crystal & functional & remark & result \\
\hline
PbZrO$_3$/LaScO$_3$, pseudomorphic on PbZrO$_3$(001) & a dielectric-dependent hybrid with spin–orbit coupling & - & valence band discontinuity ΔE$_v$ (positive if higher in PbZrO$_3$) 0.754 eV; computed band gap of PbZrO$_3$ 3.495 eV; computed band gap of LaScO$_3$ 6.038 eV \\
LaScO$_3$/BaZrO$_3$, pseudomorphic on Ba$_{0.5}$Pb$_{0.5}$SnO$_3$(001) & a dielectric-dependent hybrid with spin–orbit coupling & - & valence band discontinuity ΔE$_v$ (positive if higher in LaScO$_3$) 0.383 eV; computed band gap of LaScO$_3$ 6.104 eV; computed band gap of BaZrO$_3$ 5.289 eV \\
SrSnO$_3$/Sr$_x$Pb$_{1-x}$ZrO$_3$ (x = 0.5), pseudomorphic on SrSnO$_3$(001) & a dielectric-dependent hybrid with spin–orbit coupling & - & valence band discontinuity ΔE$_v$ (positive if higher in SrSnO$_3$) -1.504 eV; computed band gap of SrSnO$_3$ 4.281 eV; computed band gap of Sr$_{0.5}$Pb$_{0.5}$ZrO$_3$ 4.153 eV \\
β-Al$_{0.5}$In$_{0.25}$Ga$_{1.25}$O$_3$/β-AlIn$_x$Ga$_{1-x}$O$_3$ (x = 0.25), pseudomorphic on β-Al$_{0.5}$In$_{0.25}$Ga$_{1.25}$O$_3$(010) & a dielectric-dependent hybrid with spin–orbit coupling & this method failed a lab check: barrier for holes & valence band discontinuity ΔE$_v$ (positive if higher in β-Al$_{0.5}$In$_{0.25}$Ga$_{1.25}$O$_3$) 0.167 eV \\
Sr$_x$Pb$_{1-x}$HfO$_3$ (x = 0.5)/SrHfO$_3$, pseudomorphic on Sr$_{0.5}$Pb$_{0.5}$HfO$_3$(001) & a dielectric-dependent hybrid with spin–orbit coupling & - & valence band discontinuity ΔE$_v$ (positive if higher in Sr$_{0.5}$Pb$_{0.5}$HfO$_3$) 1.213 eV; computed band gap of Sr$_{0.5}$Pb$_{0.5}$HfO$_3$ 4.271 eV; computed band gap of SrHfO$_3$ 6.438 eV \\
K$_{0.5}$Ag$_{0.5}$Nb$_{0.75}$Sb$_{0.25}$O$_3$/CaTiO$_3$, pseudomorphic on SrTiO$_3$(001) & a dielectric-dependent hybrid with spin–orbit coupling & - & valence band discontinuity ΔE$_v$ (positive if higher in K$_{0.5}$Ag$_{0.5}$Nb$_{0.75}$Sb$_{0.25}$O$_3$) 0.426 eV; computed band gap of K$_{0.5}$Ag$_{0.5}$Nb$_{0.75}$Sb$_{0.25}$O$_3$ 2.857 eV; computed band gap of CaTiO$_3$ 3.834 eV \\
PbSn$_x$Ti$_{1-x}$O$_3$ (x = 0.5)/KTaO$_3$, pseudomorphic on SrTiO$_3$(001) & a dielectric-dependent hybrid with spin–orbit coupling & - & valence band discontinuity ΔE$_v$ (positive if higher in PbSn$_{0.5}$Ti$_{0.5}$O$_3$) 1.024 eV; computed band gap of PbSn$_{0.5}$Ti$_{0.5}$O$_3$ 3.077 eV; computed band gap of KTaO$_3$ 3.854 eV \\
La$_{0.5}$Bi$_{0.5}$Sc$_{0.25}$In$_{0.75}$O$_3$/BiSc$_x$In$_{1-x}$O$_3$ (x = 0.25), pseudomorphic on La$_{0.5}$Bi$_{0.5}$Sc$_{0.25}$In$_{0.75}$O$_3$(001) & a dielectric-dependent hybrid with spin–orbit coupling & - & valence band discontinuity ΔE$_v$ (positive if higher in La$_{0.5}$Bi$_{0.5}$Sc$_{0.25}$In$_{0.75}$O$_3$) -0.028 eV; computed band gap of La$_{0.5}$Bi$_{0.5}$Sc$_{0.25}$In$_{0.75}$O$_3$ 3.959 eV; computed band gap of BiSc$_{0.25}$In$_{0.75}$O$_3$ 3.587 eV \\
AgNbO3/BiScO3 on BiScO3(001) & a dielectric-dependent hybrid with spin–orbit coupling & - & valence band discontinuity ΔE$_v$ (positive if higher in AgNbO$_3$) 0.147 eV; computed band gap of AgNbO$_3$ 2.216 eV; computed band gap of BiScO$_3$ 3.488 eV \\
PbHf0.25Ti0.75O3/LaGa0.25Sc0.75O3 on LaGa0.25Sc0.75O3(001) & a dielectric-dependent hybrid with spin–orbit coupling & - & valence band discontinuity ΔE$_v$ (positive if higher in PbHf$_{0.25}$Ti$_{0.75}$O$_3$) 0.983 eV; computed band gap of PbHf$_{0.25}$Ti$_{0.75}$O$_3$ 2.501 eV; computed band gap of LaGa$_{0.25}$Sc$_{0.75}$O$_3$ 6.390 eV \\
ZnSe$_{1-x}$Te$_x$ (x = 0.9375)/In$_x$Ga$_{1-x}$As (x = 0.75), pseudomorphic on In$_{0.75}$Ga$_{0.25}$As(110) & HSE06 with spin–orbit coupling & - & valence band discontinuity ΔE$_v$ (positive if higher in ZnSe$_{0.0625}$Te$_{0.9375}$) -0.064 eV; computed band gap of ZnSe$_{0.0625}$Te$_{0.9375}$ 1.948 eV; computed band gap of In$_{0.75}$Ga$_{0.25}$As 0.421 eV \\
Zn0.0625Mg0.9375S0.0625Se0.9375/InP on InP(110) & HSE06 with spin–orbit coupling & - & valence band discontinuity ΔE$_v$ (positive if higher in Zn$_{0.0625}$Mg$_{0.9375}$S$_{0.0625}$Se$_{0.9375}$) -1.329 eV; computed band gap of Zn$_{0.0625}$Mg$_{0.9375}$S$_{0.0625}$Se$_{0.9375}$ 3.430 eV; computed band gap of InP 1.384 eV \\